First-principles data

Crystal; Symmetry; Functional; DOS near E_F (about ±0.4 eV) [states/eV per atom]
SiBi₃S₆; Cmc2₁, #36; HSE06; 0.313